First-principles data

| formula | space group | system | functional | remark | result | measured |
|---|---|---|---|---|---|---|
| InSe | Fm-3m | using the InTe cell parameters | rVV10 | - | density of states within about 0.2 eV of the Fermi level 0.671 states/eV per atom; mean Fermi velocity 6.386 10⁵ m/s | - |
| In2AlP2Sb | I4mm | - | LDA | - | density of states within about 0.2 eV of the Fermi level 0.330 states/eV per atom | - |
| WVSeTe3 | P3m1 | using the WMoSeTe3 cell parameters | rev-vdW-DF2 | doubtful | density of states within about 0.2 eV of the Fermi level 0.331 states/eV per atom; spin polarisation near the Fermi level -38.46 % | - |
| TiNi4Al | F-43m | - | LDA | - | density of states within about 0.2 eV of the Fermi level 0.889 states/eV per atom | - |
| cubic TaC | - | - | r2SCAN+rVV10 | - | density of states within about 0.2 eV of the Fermi level 0.296 states/eV per atom; mean Fermi velocity 10.26 10⁵ m/s; shear modulus (Hill average) 232.0 GPa; Young's modulus (Hill average) 568.9 GPa; elastic constant C11 759.3 GPa; elastic constant C12 139.6 GPa | shear modulus = 221 GPa, Young's modulus = 560 GPa, C11 = 595 GPa (B1, single crystal, ultrasonics), C12 = 150 GPa (B1, single crystal, neutron data) |
| NbWTe4 | P-6m2 | - | r2SCAN+rVV10 | - | density of states within about 0.2 eV of the Fermi level 0.516 states/eV per atom | - |
| SrAl4 | I4/mmm | - | PBE | - | density of states within about 0.2 eV of the Fermi level 0.252 states/eV per atom | - |
| Ga3NSb2 | I-4m2 | - | PBEsol | - | density of states within about 0.2 eV of the Fermi level 0.323 states/eV per atom | - |
| Nb3W4Mo | Cmm2 | biaxial ε_∥ = +2%, (001) plane | PBE | - | density of states within about 0.2 eV of the Fermi level 0.642 states/eV per atom; energy relative to the unstrained cell 14.92 meV/atom; mean in-plane stress, positive in tension 6.932 GPa | - |
| Bi2LuAlO6 | P4/mmm | using the Bi2ScAlO6 cell parameters | PBE | - | density of states within about 0.2 eV of the Fermi level 0.156 states/eV per atom | - |
| GeIn2Te4 | - | 2D form | WC | - | density of states within about 0.2 eV of the Fermi level 0.229 states/eV per atom | - |
| CdI2-type RhTe2 | - | biaxial ε_∥ = -1.2%, (0001) plane | r2SCAN+rVV10 | - | density of states within about 0.2 eV of the Fermi level 0.503 states/eV per atom; mean Fermi velocity 6.503 10⁵ m/s; energy relative to the unstrained cell 3.081 meV/atom; mean in-plane stress, positive in tension -1.758 GPa | - |
| ordered W0.5Mo0.5Ge0.5Si1.5 | Amm2 | ε_[100] = +3%, uniaxial | PBEsol | doubtful | density of states within about 0.2 eV of the Fermi level 0.111 states/eV per atom | - |
| ordered RuPdGe0.5Si1.5 | Pm | - | LAK | - | density of states within about 0.2 eV of the Fermi level 0.238 states/eV per atom | - |
| WPdGe | P4/nmm | - | PBEsol | - | density of states within about 0.2 eV of the Fermi level 0.598 states/eV per atom | - |
| Heusler LiAg2In | Fm-3m | +2% uniaxial strain along [111] | LDA | - | density of states within about 0.2 eV of the Fermi level 0.281 states/eV per atom; mean Fermi velocity 12.24 10⁵ m/s | - |